DFT results

formula, symmetry, method, spin magnetic moment μ_S on the rhenium atom [Bohr magnetons]
cubic Cd2O7Re2, Fd-3m, r²SCAN, 0.90